CdFeC2O6 in R-3 (spins alternating (10-11) planes) was studied in DFT-PBEsol (remark: doubtful: the cells may be in different spin or electronic states, so their differences needn't come from the stated change), where its energy relative to the ferromagnetic start equals -31.57 meV per Fe atom.
Within SevenNet-l3i5 (machine-learned potential), Li3MgIr4Zn4 in Cm is found to have a formation energy of -0.26 eV per atom.
Within DFT (LDA), I-copper tungsten sulfide in I-42m is found to have an elastic constant C33 of 30.25 GPa, an elastic constant C44 of 16.42 GPa and a Poisson's ratio (Hill average) of 0.231.
Within DFT-HSE06, Ta2TiNb12 in I4/m (-0.75% [001] uniaxial strain) is found to have a volume of 17.8 Å³ per atom.